Calculated properties

InGa₅Se₅S (Cm, #8); DFT (LDA); hole eff. mass (directional harmonic avg.) 0.212 mₑ
Sc₆Sn₂O, thin (0001)-oriented layer, about 10 Å thick (on the ordered crystal's own axes), with Al for the outermost Sc; DFT-HSE06; density of states within about 0.2 eV of the Fermi energy 0.626 states/eV per atom
Co₂Ni₂InSb (P6̄m2, #187); DFT-r2SCAN (remark: not the ground state; doubtful); bulk elastic modulus 144 GPa
U₂W (I4/mmm, #139), (100) slab, 5.1 Å film; HSE12s (remark: doubtful: it includes the strain energy of another functional's geometry); surface formation energy 2.29 J/m^2
YPt3P (I4mm), (100) surface, 7.9 Å film; DFT-PBEsol; work function φ 4.19 eV
Ga₅Al₃P₂As₆ (Pm, #6), V_Al⁰ defect (site 1 of 3), 32-atom cell; r²SCAN+D3(BJ) (remark: doubtful: the moment doesn't fit the electron count, so bands are partly filled on this k-mesh); total spin moment m_s of the cell 0.667 μ_B; largest single-site spin moment (m_max) 0.328 μ_B
V₂RhC (R3m, #160), (112̄0) slab, 8.5 Å film; BEEF-vdW; work function φ 4.32 eV
CaTl₃ (Pm3̄m, #221), (111) slab, 11.0 Å film; DFT-r2SCAN; surface formation energy 0.45 J/m^2